DFT results

Q: What does HSE06 + Boltzmann transport with a constant mean free path give for bcc Mg (r2SCAN-relaxed structure) (remark: the same calculation in r2SCAN missed its lab check; the lattice has imaginary phonons at 295 K in one or more functionals)?
A: The Hall carrier density at 295 K from the absolute value of the average Hall coefficient is 10.3 ×10²² cm⁻³ and the Hall mobility at 295 K normalized to a 1 nm mean free path is 0.702 cm² V⁻¹ s⁻¹.